Crystal  Symmetry  Functional  Result
monoclinic AgVW2O8  C2/c  DFT (r2SCAN)  largest spin moment on one atom 1.790 μB
GeBi2Sb2S7  P3m1  rev-vdW-DF2  density 5.464 g/cm³; mean distance to the nearest neighbour 2.731 Å; lattice constant a 3.948 Å; lattice constant c 21.58 Å; mean distance from the S site to its first shell of neighbours 2.807 Å